Computed values

Ba₂₀Ta₈O₃₉ [C2] | r²SCAN | cell volume per atom 17 Å^3/atom
Cs2NbSeS2 [C2/m] | r2SCAN+rVV10 | minimum Nb–S interatomic distance 2.28 Å | minimum Nb–Se interatomic distance 2.41 Å | minimum Cs–S interatomic distance 3.46 Å
Sn₂TaS₂ [P6₃/mmc] | r2SCAN+rVV10 | DOS(EF) (with SOC) 0.44 per eV per atom
Y2PtAg [P21/m] | r²SCAN | Y 4d projected DOS at the Fermi level (states/eV per Y atom) 0.80 | Pt 5d projected DOS at the Fermi level (states/eV per Pt atom) 0.10 | Ag 4d projected DOS at the Fermi level (states/eV per Ag atom) 0.029
CaNiCuSi [R3m] | r²SCAN | mean Bader atomic volume of calcium 14.5 Å3 | mean Bader atomic volume of nickel 17.6 Å3 | mean Bader atomic volume of copper 17.2 Å3 | mean Bader atomic volume of silicon 20.0 Å3
CsAg₂TaS₄ [Ama2] | r2SCAN+rVV10 | c-axis hole mass mh,c 0.70 m₀ | hole effective mass along the b axis 8.2 m₀ | hole effective mass along the a axis 10 m₀
Sr₃Pd₂Ag₉ [Immm] | r²SCAN | mean net atomic charge of Sr from Bader analysis 1.41 e | mean net atomic charge of Pd from Bader analysis -0.53 e | mean net atomic charge of Ag from Bader analysis -0.35 e
La3Mg3Pd2Pt [P-62m] | r²SCAN | worst-axis resistivity scaling figure of merit ρ0 × λ 23.9 ×10⁻¹⁶ Ω m²
Ba2AgBi [P4/mmm] | r2SCAN+rVV10 | cell volume per atom 36 Å^3/atom
RaTe2 [I4/mcm] | r2SCAN+rVV10 | theoretical min. direct gap (incl. SOC) 1.36 eV
Mg₂MnRh₃ [Cmmm] | r²SCAN | number of electrons in occupied 3d states per Mn atom 5.5 | mean energy of the filled manganese 3d states measured from the Fermi level -2.63 eV | number of electrons in occupied 4d states per Rh atom 8.7 | mean energy of the filled rhodium 4d states measured from the Fermi level -2.11 eV
RaHAt [P4/nmm] | r2SCAN+rVV10 | Vzz(At) 4.33 ×10²¹ V/m² | asymmetry parameter η of the At EFG tensor 0.00
BiSbBr₆ [C2] | r2SCAN shifted to the HSE06 gap with spin–orbit coupling | theoretical blueshift of the absorption onset from the bandgap 0.03 eV | direct absorption onset at α = 10 μm⁻¹ 2.79 eV | optical absorption coefficient for vertical transitions at a wavelength of 589 nm 0.00 per μm | photovoltaic efficiency limit of a 0.5 μm film from direct optical transitions 13.8 %
high-temperature clinopyroxene LiCrSi₂O₆ | r2SCAN+U | elastic tensor component C46 -9.2 GPa
TaNi₉Sb₂ [P4/mmm] | r²SCAN | Ta 5d projected DOS at the Fermi level (states/eV per Ta atom) 0.26 | Ni 3d projected DOS at the Fermi level (states/eV per Ni atom) 0.45 | Sb 5s projected DOS at the Fermi level (states/eV per Sb atom) 0.012 | Sb 5p projected DOS at the Fermi level (states/eV per Sb atom) 0.39
BaSrIn₂Ge₂ [P3̄m1] | r²SCAN | density of states at the Fermi energy 0.39 per eV per atom